Computed values

Formula	System	Method	Remark	Result
HfI4 adsorbed on the α-quartz SiO2 (0001) surface (9.7 geminal silanols nm⁻²)	adsorbed as the whole molecule, 0.70 per square nanometre	ωB97M-V//r2SCAN+rVV10	the same calculation in r2SCAN+rVV10 missed its lab check	E_ad (negative values indicate attraction to the surface) -1.09 eV
benzotriazole adsorbed on bare Mo(110)	adsorbed as the whole molecule, 0.89 per square nanometre	rev-vdW-DF2	the same calculation in r2SCAN+rVV10 missed its lab check	E_ad (negative values indicate attraction to the surface) -3.72 eV
SiH3/a-HfO2 with 6.7 surface OH groups per nm²	adsorbed as the whole molecule, 0.84 per square nanometre	ωB97M-V//r2SCAN+rVV10	not checked against measurements; one small patch, and a learned potential made the glass	E_ad (negative values indicate attraction to the surface) -0.82 eV
NMe3 adsorbed on bare Ru(0001)	coverage 0.99 per nm², intact	rev-vdW-DF2	the same calculation in r2SCAN+rVV10 missed its lab check	E_ad (negative values indicate attraction to the surface) -1.31 eV
HexSH adsorbed on hydroxylated α-Al2O3(0001), with 15.3 bridging OH per nm²	coverage 0.73 per nm², intact	RPBE-D3//r2SCAN+rVV10	not checked against measurements	E_ad (negative values indicate attraction to the surface) -0.87 eV
AlCl3 adsorbed on H-terminated Si(111), with one H on each top Si atom	adsorbed as the whole molecule, 0.87 per square nanometre	CCSD(T)-corrected RPA+rSE//r2SCAN+rVV10	not checked against measurements; counts from the monomer, though the vapour can be largely dimers	E_ad (negative values indicate attraction to the surface) -0.60 eV
atomic Cl adsorbed on amorphous Si3N4 with 4.3 NH2 and 4.3 NH per nm²	surface coverage 0.86 /nm²	HSE06-D3//r2SCAN+rVV10	not checked against measurements; one small patch, and a learned potential made the glass; the surface is metastable, as it has a lower form; a bond of the surface opens	E_ad (negative values indicate attraction to the surface) -2.18 eV; adsorption energy E_ads, with ½ E(Cl2) as the adsorbate reference -0.86 eV